Calculated properties

1. K4SSe [P4/mmm]: r²SCAN conduction-band effective mass 0.36 m_0
2. CsKNa2C4 [Pmm2]: rMS-RPBEl conduction-band effective mass 1.12 m_0